DFT results

Crystal  Space group  Case  Method  Remark  Result
monoclinic InGaZnO4 (IGZO)  P2/m  Sn–N complex (Sn_Ga–N_O), ordered cations, ground-state configuration in each charge state  DD-r²SCAN  the supercell may bias an open shell's anisotropy; not checked against measurements  lowest principal value of the elastic dipole (positive if it expands the crystal) (charge +1, Fermi level at the valence band top) 9.7 eV; middle principal value of the elastic dipole (positive if it expands the crystal) (charge +1, Fermi level at the valence band top) 10.6 eV; highest principal value of the elastic dipole (positive if it expands the crystal) (charge +1, Fermi level at the valence band top) 17.2 eV
interstitial H near the interface of amorphous Al2O3 on β-Ga2O3(-201)  -  4.0 Å into the β-Ga2O3 from interface 2, bonded to 1 O at charge +1, bonded to 2 Ga at charge -1  HSE  one site in one model; one charge is only metastable; this method missed its lab check; includes rebonding  mass-weighted displacement ΔQ between the charge states (+1/-1) 5.2 amu^½ Å